C15 PuRu2, neutral vacancy on the Ru sublattice (V_Ru), supercell of 24 atoms, under ruthenium-rich conditions / MACE-MPA-0 (machine-learned potential) / formation energy 1.33 eV
BiPd14Zr (P4/mmm), neutral vacancy on the Pd sublattice (V_Pd) (site 4 of 5), 32-atom cell, μ_i = μ_i(pure element) / r2SCAN / formation energy 0.84 eV
Al2CoRh (Fm-3m), neutral vacancy on the Rh sublattice (V_Rh), 32-atom cell, μ_i = μ_i(pure element) / r2SCAN / formation energy 2.37 eV
ordered Ga0.875Al0.125P (Pm), neutral vacancy on the P sublattice (V_P) (site 3 of 6), 32-atom cell, μ_i = μ_i(pure element) / PBEsol / formation energy 3.52 eV
BiN2SnTi4 (P-6m2), neutral vacancy on the Ti sublattice (V_Ti) (site 1 of 2), 32-atom cell, μ_i = μ_i(pure element) / HSE06 (remark: doubtful: it includes the strain energy of another functional's geometry) / formation energy 1.89 eV
Cu5PdZn6 (Cmmm), neutral vacancy on the Zn sublattice (V_Zn) (next to 6 Cu, 2 Pd and 4 Zn), 36-atom cell, μ_i = μ_i(pure element) / PET-OMat-S (machine-learned potential) / formation energy 1.07 eV
ordered Hf0.5Zr0.5Ga (C2), neutral vacancy on the Ga sublattice (V_Ga) (next to 2 Ga, 2 Hf and 5 Zr), 32-atom cell, μ_i = μ_i(pure element) / MACE-MPA-0 (machine-learned potential) / formation energy 2.64 eV
Pt3S8Sn, neutral Sn-on-Pt antisite defect (Sn_Pt) (site 1 of 2) in a sheet, 36-atom cell, μ_i = μ_i(pure element) / r2SCAN+SOC (remark: doubtful: it includes the strain energy of another functional's geometry) / formation energy -0.29 eV
As2Cu3Fr3 (R-3m), neutral vacancy on the Cu sublattice (V_Cu), 32-atom cell, μ_i = μ_i(pure element) / PBEsol / formation energy 0.53 eV
PbCd5S2Se4 (Cm), neutral H interstitial, 36-atom cell, from the pure elements / HSE06 (remark: doubtful: it includes the strain energy of another functional's geometry) / formation energy 1.45 eV
Nb2Ti3 (I4/mmm), neutral vacancy on the Nb sublattice (V_Nb), supercell of 25 atoms, under niobium-rich conditions / HSE06 (remark: doubtful: it includes the strain energy of another functional's geometry) / formation energy 0.72 eV
Al2Co5Ir (Amm2), neutral Co-on-Al antisite defect (Co_Al) (site 1 of 2), 32-atom cell, μ_i = μ_i(pure element) / PBEsol (remark: doubtful: the cells may differ in a second way, such as a distortion that only some of them made, so their differences needn't come from the stated change) / formation energy 0.99 eV
Fe3ZnC (Pm-3m), neutral Zn vacancy, 35-atom cell, from the pure elements / PBEsol / formation energy 2.62 eV
ordered In0.875Ga0.125Se, neutral vacancy on the In sublattice (V_In) (site 3 of 3) in a sheet, 32-atom cell, μ_i = μ_i(pure element) / r2SCAN / formation energy 2.78 eV
CuPdSn2 (P-3m1), neutral Cu-on-Pd antisite defect (Cu_Pd), 36-atom cell, μ_i = μ_i(pure element) / r2SCAN / formation energy 1.07 eV
In5Rh (Pmma), neutral N interstitial (N_i), supercell of 24 atoms, under rhodium-rich conditions / r2SCAN / formation energy 1.08 eV
half-Heusler BiPdY (F-43m), neutral vacancy on the Bi sublattice (V_Bi), 24-atom cell, μ_i = μ_i(pure element) / TM / formation energy 4.01 eV
CoIr3 (Pmmm), neutral vacancy on the Ir sublattice (V_Ir) (next to 4 Co and 8 Ir), supercell of 32 atoms, under iridium-rich conditions / PBEsol / formation energy 2.17 eV
CsGaBiH (P3m1), neutral Cs vacancy, 36-atom cell, from the pure elements / r2SCAN (remark: doubtful) / formation energy 2.19 eV
ordered ZnSe0.25Te0.75 (Pmm2), neutral vacancy on the Te sublattice (V_Te) (site 2 of 2), 32-atom cell, μ_i = μ_i(pure element) / r2SCAN+D3(BJ)+SOC (remark: doubtful: it includes the strain energy of another functional's geometry) / formation energy 3.56 eV
Y8IrZn2 (P-1), neutral Ir interstitial, 33-atom cell, from the pure elements / PET-OMat-S (machine-learned potential) / formation energy -1.42 eV
AlHf2Nb (Cmcm), neutral native Hf interstitial (Hf_i), 32-atom cell, μ_i = μ_i(pure element) / PET-MAD-S 1.6 (machine-learned potential) / formation energy 4.64 eV
Cu13Pd3 (Amm2), neutral B interstitial (B_i), supercell of 32 atoms, under palladium-rich conditions / r2SCAN+rVV10 / formation energy 0.93 eV
In4Pd2Rh (I4/mmm), neutral Rh-on-Pd antisite defect (Rh_Pd), 28-atom cell, μ_i = μ_i(pure element) / PBEsol / formation energy 0.14 eV